Simulation summary

DFT-r2SCAN run on KAlF4 in P21/m, no. 11 finished: m_e* = 0.58 m_e
DFT-r2SCAN run on Na2PdS2 in Cmc21 finished: m_e* = 0.72 m_e
r2SCAN+U run on ScCrTeO6 in P-31c, no. 163 finished: m_e* = 1.30 m_e
DFT-r2SCAN run on RaCoCm2S5 in I4/mcm, no. 140 finished: m_e* = 1.10 m_e
r2SCAN+rVV10 run on PaTeI2 in Cm, no. 8 finished: m_e* = 11.00 m_e
r2SCAN+rVV10 run on Rb3LaTb2Se6 in C2/m, no. 12 finished: m_e* = 0.57 m_e
r2SCAN+rVV10 run on Cs6AgBr5 in C2/m, no. 12 finished: m_e* = 1.50 m_e
r2SCAN+rVV10 run on Cs(NH3)OH in C2/m finished: m_e* = 0.45 m_e
r2SCAN+U run on Ag2NiMnO4 in P2/m finished: m_e* = 1.10 m_e
r2SCAN+U run on KUWO6 in Imma, no. 74 finished: m_e* = 1.00 m_e
DFT-r2SCAN run on Pa2O4S in R-3m finished: m_e* = 3.60 m_e
r2SCAN+rVV10 run on Cs2RbTbCl6 in P21/c, no. 14 finished: m_e* = 3.10 m_e
DFT-r2SCAN run on In3Al13S21 in Cm finished: m_e* = 2.50 m_e
DFT-r2SCAN run on ZnNi(CN)4 in P42/mcm, no. 132 finished: m_e* = 2.90 m_e
DFT-r2SCAN run on RbPd2F5 in Imma, no. 74 finished: m_e* = 5.30 m_e
r2SCAN+rVV10 run on Cs2TaI2Cl4 in I4/mmm, no. 139 finished: m_e* = 2.10 m_e